Task: estimate the HSE06 hybrid DFT result for an Al vacancy near the interface of SiO₂ on polar Al₀.₂₅Ga₀.₇₅N surfaces (d = 3.1 Å from interface 1 on the Al₀.₂₅Ga₀.₇₅N side, metal-polar Al₀.₂₅Ga₀.₇₅N (0001) contacting SiO₂, 4×N coordination) (remark: one site in one model; the defect moves or rebonds away from this site; not converged with the cell's size; this method missed its lab check).
Answer: transition level above valence band of Al0.25Ga0.75N (+3/0) 0.87 eV, transition level below conduction band of Al0.25Ga0.75N (+3/0) 2.84 eV, transition level above valence band of amorphous SiO2 (+3/0) 1.81 eV and transition level below conduction band of amorphous SiO2 (+3/0) 5.66 eV

Q: What does RPBE//r²SCAN+rVV10 give for the ligand transfer F* + SiCl4 → Cl* + SiFCl3, which hands Cl to a top Ga atom (originally bonded to 5 F; already with 2 Cl in place of as many F) on GaF₃(01-12) slab at its fivefold-coordinated site (cell area 2.01 nm²) (remark: not checked against measurements; other bonds change too)?
A: The reaction energy (from the separated reactants to the adsorbed products, before desorption) is 0.21 eV.

Task: estimate the transition-state theory on r²SCAN+rVV10 result for the reaction Y-O-H* + LaCp3 → Y-O-La(C5H5)2* + CpH (next cycle's ligand exchange; following O-H* + YCp3 → O-Y(C5H5)2* + CpH and then O-Y(C5H5)2* + H2O → O-Y(C5H5)(OH)* + CpH and then O-Y(C5H5)(OH)* + H2O → O-Y(OH)2* + CpH; the grafted Y is bonded to three O and one OH of the surface) on α-cristobalite SiO2(101) with 4.9 single silanols per nm² (1.63 nm² cell) (remark: this method missed its lab check on barriers; a surface group had already gained or lost an atom, unlike in the equation; the products lie above the transition state; the starting fragment isn't quite the equation's).
Answer: log10 of the rate constant of crossing the barrier in s⁻¹ (from the adsorbed state, 100 °C) -1.9, log10 of the rate constant of crossing the barrier in s⁻¹ (from the adsorbed state, 200 °C) 1.1, log10 of the rate constant of crossing the barrier in s⁻¹ (from the adsorbed state, 300 °C) 3.0 and log10 of the rate constant of crossing the barrier in s⁻¹ (from the adsorbed state, 400 °C) 4.4

Q: What does LAK on r²SCAN geometries give for an O atom (bonded to 2 Ga and 1 Zn; 3.71 Å from the defect) at interstitial H (charge +1; as a hydroxyl; nearest metals Ga at 2.3 Å, Zn at 2.3 Å, Ga at 2.6 Å, Ga at 2.7 Å and Ga at 2.8 Å) in amorphous Ga-Zn oxide (Ga:Zn = 5:1) (remark: such values missed their lab check; a learned potential made the glass; includes a lasting rearrangement of the glass)?
A: The quadrupole coupling C_Q of ¹⁷O is 5.32 MHz.

Task: estimate the r²SCAN+rVV10//rev-vdW-DF2 result for the loss of one H atom from adsorbed CH₃CH₂OH to the Rh(111) surface, leaving CH₃CHOH* and H*, at a fluorine precoverage of 9.9 atoms per nm² (A = 1.01 nm²) (remark: the same calculation in rev-vdW-DF2 missed its lab check on clean surfaces' barriers; the slab's lower magnetic state isn't used).
Answer: activation barrier from the adsorbed reactant 0.86 eV

Q: What does DD-RSH-CAM give for Li on Ge's site in Ge4Se3S (space group P-1) (an ordered alloy, on the 2i site with 1 S + 2 Se neighbours at a mean 2.53 Å) (remark: this method missed its lab check)?
A: The highest stable charge is 0.00 e and the lowest stable charge is -1 e.

Task: estimate the ωB97M-V//r²SCAN+rVV10 result for HNMe2 adsorbed on AlN(10-10), with one F on each top Al and one H on each top N (coverage 1.08 per nm², intact) (remark: not checked against measurements).
Answer: adsorption energy (negative if bound) -0.82 eV

Q: What does rev-vdW-DF2 give for CH₃I on the Al/Cu-terminated (101) facet of the θ phase of CuAl₂?
A: The zero-point energy change on adsorption is 0.01 eV, the net Bader charge on the adsorbate is -0.06 e, the work function change on adsorption (one adsorbate per 1.41 nm²) is -0.40 eV and the highest harmonic wavenumber of the adsorbate is 3108 cm-1.

Task: estimate the HISS result for an N vacancy with 2 H atoms added near the interface between Si₃N₄ and the polar faces of GaN (1.4 Å deep in GaN, interface 1, Ga-face (0001) GaN/Si₃N₄) (remark: one site in one model; the passivant doesn't stay bonded at the defect; its depth differs with its charge; not checked against measurements).
Answer: passivation reaction energy (negative if exothermic) exchanging atoms with H2 molecules (Fermi level at mid-gap of GaN) -0.45 eV

Task: estimate the r²SCAN+rVV10 result for an antiparallel bilayer of CdI2-type ZnBr2 on SnS2 with its upper layer shifted 5/6 of the cell's long diagonal from AbC CbA stacking (heterostructure strained to a common lattice, labels start at the bottom plane, capital letters mark anions, AbC AcB stacking sits at 1/3) (remark: not checked against measurements).
Answer: energy relative to AbC AcB stacking 38.41 meV per unit cell, interlayer spacing between the facing atomic planes 3.558 Å and electrostatic potential step (vacuum above minus below) 42.9 mV

Task: estimate the r²SCAN with HSE06 band edges result for N on O's site in cubic La2O3 (space group Ia-3) (in the growth that favours it most, with chemical potentials relative to the elements of -1.03 eV for N and -4.79 eV for O) (remark: an unsure finite-size correction; not checked against measurements).
Answer: formation energy with Fermi level at valence band top (charge +5) -4.82 eV

Q: What does rev-vdW-DF2//r²SCAN+rVV10 give for the reaction Ti* + 2 GaCl3(g) → [2 Ga in Ti's place, with 2 Cl adsorbed]* + TiCl4(g) at a top Ti atom (originally bonded to 5 O) on clean rutile TiO₂(110) surface (cell area 1.15 nm²) (remark: not checked against measurements; sensitive to the slab's thickness; the new atom lies far from the old one's site)?
A: The reaction energy of the conversion is -0.91 eV.

Q: What does PBEsol ΔSCF on r²SCAN geometries give for the germanium–vacancy complex (Ge_Si–V_C) in 4H-SiC (4H polytype, charge 0, on the C site with 4 Si at 1.89 Å and the Si site with 4 C at 1.89 to 1.90 Å, atom: Ge with 3 C at 1.96 to 2.10 Å, part of the defect) (remark: such values missed their lab check)?
A: The core-level Ge 2p binding-energy shift (relative to Ge on Si's site at charge 0) is -0.44 eV.

Q: What does r²SCAN + a Boltzmann size-effect model give for orthorhombic CoYGe₂ (space group Cmcm, #63) ((001)-oriented single crystal, current in the (001) plane at 90° to [100], completely diffuse boundary scattering at the surfaces) (remark: not checked against measurements; its bulk resistivity comes from a calculation that missed its lab check)?
A: The thin-film resistivity at 295 K (5 nm thick) is 101 μΩ cm, the thin-film resistivity at 295 K (10 nm thick) is 79.7 μΩ cm and the thin-film resistivity at 295 K (20 nm thick) is 68.4 μΩ cm.

Q: What does a mean-field microkinetic model on rev-vdW-DF2 (worse than guessing on published processes) give for Ru growth on Ru(0001) by thermal ALD, half-cycle A: Ru(Me-amd)2(CO)₂, half-cycle B: HCOOH (doses: 10 Pa for 2 s then 100 Pa for 10 s, with 5 s purges, Me-amd: N,N'-dimethylacetamidinate) (remark: this model missed its lab check; the precursor already loosens a ligand as it lands; the model has no sink for the precursor's carbon, so any that stays limits growth; no growth of Ru, with solid C favoured; that may be false, as this functional puts deposition too far uphill)?
A: The net Ru growth per cycle (200 °C) is 0.066 atoms/nm².

Q: What does r2SCAN meta-GGA give for B on the Si site at the (114)[1-10] symmetric tilt grain boundary in C11b MoSi₂ (solute swapped for a Si atom 2.6 Å from the plane of the boundary, one per 0.81 nm² of boundary area) (remark: not checked against measurements)?
A: The segregation energy from a substitutional site in bulk MoSi2 (negative if bound) is -0.41 eV.